Computed values

Calculations on the neutral fluorine vacancy (V_F) in Cs₃RhF₆ (R3̄, #148) (supercell size: 30 atoms) with DD-r2SCANH yield a calculated widest band gap in the vicinity of the Fermi level of 6.162 eV, a calculated ε(lowest unoccupied) − ε(highest occupied) of 6.162 eV, a net spin magnetisation per cell of 1 Bohr magnetons and a largest atomic spin magnetic moment of 0.822 Bohr magnetons.
With SevenNet-l3i5 (machine-learned potential), we obtain for Cs₄PtO₄ (I4/m, #87) a heat of formation of -1.1 eV per atom.
Calculations on a molybdenum-on-calcium substitution (Mo_Ca) in CaSnO₃ (calcium stannate) (R3̄, #148) (1/8 substitution) with PBEsol (remark: doubtful: the moment doesn't fit the electron count, so bands are partly filled on this k-mesh) yield a net spin magnetisation per cell of 2.963 Bohr magnetons and a largest atomic spin magnetic moment of 1.827 Bohr magnetons.
With PET-OMat-S (machine-learned potential), we obtain for a neutral Si vacancy in TaSiTe (P4/nmm) (24-atom cell, from the pure elements) (remark: doubtful: it includes the strain energy of another functional's geometry) an energy of formation of 2.3 eV.
Calculations on a (101) slab of Ti₄SiBi₂ (around 9 Å in thickness, indices relative to the ordered structure's axes, outermost Ti exchanged for Sc) with PBEsol yield a net magnetic moment μ of 0.1 μB/atom.
With vdW-DF3-opt2, we obtain for a neutral Zn vacancy (next to 6 Sc and 3 Zn) in ScZn2 (P-62m) (27-atom cell, Sc-rich) (remark: doubtful: it includes the strain energy of another functional's geometry) an energy of formation of 1.0 eV.
Calculations on TiCo2P2 (I4/mmm) with r2SCAN yield a density of electronic states g(E) within roughly 0.4 eV on either side of the Fermi level of 0.478 states/eV per atom, a degree of spin polarisation around EF of 6.98 % and a largest atomic spin magnetic moment of 0.607 Bohr magnetons.
With HSE06, we obtain for LaRu₂GeP (I4mm, #107) a density of electronic states g(E) within roughly 0.2 eV on either side of the Fermi level of 0.346 states/eV per atom.
With SCAN+rVV10, we obtain for Sr₂Rh (Fm3̄m, #225) (remark: doubtful: it includes the strain energy of another functional's geometry) a heat of formation of -0.1 eV per atom.
Calculations on MgHg₂Te₃ (Imm2, #44) with r2SCAN yield an electron effective mass of 0.06 m_e.
Calculations on MgHfZrIn (Pmmm, #47) with r2SCAN yield a ρ of 7.883 g cm⁻³, an average distance from each atom to its closest neighbor of 3.102 Å, an average distance d_avg from Zr to the 12 nearest atoms of 3.123 Å and an average distance d_avg from Hf to the 12 nearest atoms of 3.123 Å.
With r2SCAN+D3(BJ), we obtain for the neutral iridium vacancy (V_Ir) in IrNiSe₄ (C2/m, #12) (supercell size: 36 atoms) a density of electronic states g(E) within roughly 0.4 eV on either side of the Fermi level of 0.413 states/eV per atom.